Task: estimate the r2SCAN+U+rVV10 result for KFeCl3 (C2/m).
Answer: m*_DOS (electrons) 24 m_e, CB effective density of states at 300 K 3e+21 cm^-3, energy distance to the next-lowest conduction band with the same spin orientation 0.06 eV, DOS effective mass m*_DOS (holes) 22 m_e, effective DOS N_v (T = 300 K) 2.6e+21 cm^-3 and VB1–VB2 splitting in the spin channel of the VBM 0.18 eV